Simulation summary

With r²SCAN+rVV10//rev-vdW-DF2, we obtain for the reaction HCOOH* → HCO* + OH* on Rh(211) precovered with 1.7 (EtCp) per nm² (1.78 nm² cell) (remark: the same calculation in rev-vdW-DF2 missed its lab check on clean surfaces' barriers; the slab's lower magnetic state isn't used) an activation barrier from the adsorbed reactant of 0.55 eV and a reverse activation barrier from the separately adsorbed products of 1.22 eV. Calculations on the reaction N2H4* → NH2NH* + H* on Ru(0001) precovered with 5.9 CH3 per nm² (1.02 nm² cell) with rev-vdW-DF2 (remark: this method missed its lab check on clean surfaces' barriers) yield an activation barrier from the adsorbed reactant of 0.79 eV, a reverse activation barrier from the separately adsorbed products of 1.37 eV and an energy of the transition state less that on the clean surface, both relative to the gas of 0.40 eV. Calculations on the elementary step Ir(acac)(CO)2* → Ir(acac)(CO)* + CO* on the iridium (111) surface predosed with 7.4 O per nm² (1.61 nm² cell, acac: acetylacetonate) with r²SCAN+rVV10//rev-vdW-DF2 (remark: the same calculation in rev-vdW-DF2 missed its lab check on clean surfaces' barriers) yield an activation barrier from the adsorbed reactant of 0.59 eV. Calculations on the reaction Mo((CH3)3CN)2(N(CH3)2)2* → Mo((CH3)3CN)(N(CH3)2)2* + (CH3)3CN* on Si-terminated tetragonal MoSi2(112) precovered with 4.8 Cl per nm² (1.65 nm² surface supercell) with RPBE//rev-vdW-DF2 (remark: the surface itself rearranges; the layer rearranges into a higher form than its reference, and a lower one may exist; only an estimate, as no saddle converged; the reactant is unbound in this method, so this means little) yield an activation barrier from the adsorbed reactant of 3.36 eV. Calculations on the SiCl4* → SiCl3* + Cl* step on Si-terminated C54-TiSi2(111) at an Cl precoverage of 10.3 nm⁻² (1.36 nm² surface supercell) with RPBE//rev-vdW-DF2 (remark: the surface itself rearranges; the layer rearranges into a lower form than its reference; an adsorbed state may be short-lived; the layer has a lower arrangement that the search missed; the barrier may be too high, as the path starts above the reactants' lowest state; counts from the reactant's rearranged layer; the top may be too high, as its layer is in a higher form than the reactant's; may include a further rebuilding of the surface; the barrier may be too low, as DFT didn't follow the whole path; the reactant is unbound in this method, so this means little) yield an activation barrier from the adsorbed reactant of 2.68 eV. Calculations on the elementary step Rh(CH2CHCH2)(CO)2* → Rh(CO)2* + CH2CHCH2* on RhAl(110) (Al/Rh termination) precovered with 5.9 CH3 per nm² (1.01 nm² surface supercell) with optB88-vdW//rev-vdW-DF2 (remark: the same calculation in rev-vdW-DF2 missed its lab check on clean surfaces' barriers; the barrier may be too high, as the path starts above the reactants' lowest state; the layer rearranges into a higher form than its reference, and a lower one may exist; the saddle is mainly another motion than the bond's breaking) yield an activation barrier from the adsorbed reactant of 1.78 eV, an energy of the transition state relative to the gas-phase reactant of -0.33 eV and an energy of the transition state less that on the clean surface, both relative to the gas of 2.05 eV. With optB88-vdW//rev-vdW-DF2, we obtain for the reaction Co(acac)2* → Co(CH3C(O)CHC(CH2)O)(acac)* + H* on Co/Si-terminated CoSi(100) precovered with 5.1 CH3 per nm² (1.56 nm² cell, acac: acetylacetonate) (remark: the same calculation in rev-vdW-DF2 missed its lab check on clean surfaces' barriers) an activation barrier from the adsorbed reactant of 0.88 eV. Calculations on the reaction Si2H6* → 2 SiH3* on Ni/Si-terminated NiSi(111) precovered with 1.7 CH2CHCH2 per nm² (1.16 nm² cell) with rev-vdW-DF2 (remark: this method missed its lab check on clean surfaces' barriers; an adsorbed state may be short-lived; it may split as it lands; the saddle has no imaginary mode on a rigid slab; the surface itself rearranges; an earlier saddle may be higher) yield an activation barrier from the adsorbed reactant of 0.10 eV. Calculations on the dissociation of adsorbed SiH3CH3 into adsorbed SiH2CH3 and H on O-covered, Si-terminated tetragonal WSi2(112) (12.9 O nm⁻²) (1.24 nm² surface supercell) with r²SCAN+rVV10//rev-vdW-DF2 (remark: the same calculation in rev-vdW-DF2 missed its lab check on clean surfaces' barriers; the surface itself rearranges; may include a further rebuilding of the surface) yield an activation barrier from the adsorbed reactant of 1.34 eV, a reverse activation barrier from the separately adsorbed products of 1.58 eV and an energy of the transition state relative to the gas-phase reactant of 0.70 eV. Calculations on the loss of one H atom from adsorbed CH3CH2OH to the Mo(110) surface, leaving CH2CH2OH* and H*, at a PF3 precoverage of 3.6 per nm² (1.12 nm² surface supercell) with RPBE//rev-vdW-DF2 yield an activation barrier from the adsorbed reactant of 1.16 eV, a reverse activation barrier from the separately adsorbed products of 1.31 eV and an energy of the transition state less that on the clean surface, both relative to the gas of -0.09 eV. With optB88-vdW//rev-vdW-DF2, we obtain for the reaction CH2CCH2* → CH2CCH* + H* on Al-terminated NiAl(100) (remark: the same calculation in rev-vdW-DF2 missed its lab check) an activation barrier from the adsorbed reactant of 1.00 eV and an energy of the transition state relative to the gas-phase reactant of -1.84 eV. Calculations on Si3H8* → SiH3SiHSiH3* + H* on F-precovered, Si-terminated Mo3Si(110) (14.8 F/nm²) (1.35 nm² surface supercell) with rev-vdW-DF2 (remark: this method missed its lab check on clean surfaces' barriers; the surface itself rearranges; the layer rearranges into a lower form than its reference; it may split as it lands; counts from the reactant's rearranged layer; may include a further rebuilding of the surface) yield an activation barrier from the adsorbed reactant of 1.04 eV.